First-principles data

Q: What does RPBE//r2SCAN+rVV10 give for the reaction Sc* + F* + HCOOH(g) → Sc(HCOO)* + HF(g) at a top Sc atom (originally bonded to 6 F) on sixfold-coordinated site on ScF3(100) (in-plane supercell area: 1.62 nm2) (remark: not checked against measurements)?
A: The reaction energy of the ligand's uptake is -0.24 eV.